Calculated properties

α-AlF3(01-12) at its sixfold site, reaction Al(C2H5)2* + F* + C2H6(g) → Al(C2H5)3* + HF(g) at a top Al atom (originally bonded to 6 F), 1.92 nm² cell by r2SCAN+rVV10 (remark: not checked against measurements; a state may be metastable) -> ΔE_rxn for the ligand-uptake step 3.34 eV